First-principles data

compound; case; functional; remark; segregation energy from a substitutional site in bulk NiAl (negative if bound) (most stable site) [eV]
Cu substituting for Ni at the coincidence interface of NiAl(110) with N-terminated wurtzite AlN(000-1); one solute atom per 0.93 nm², matched at 8:11 surface cells, rotated by 12.4°, AlN strained by 3.7% and -2.7%; r2SCAN; "not checked against measurements; an idealized interface, with no sites tried inside the AlN"; -0.56
Mo substituting for Ni at the Σ3 (112)[1-10] symmetric tilt grain boundary in CsCl-type NiAl; one solute atom per 0.80 nm²; PBEsol; not checked against measurements; -0.33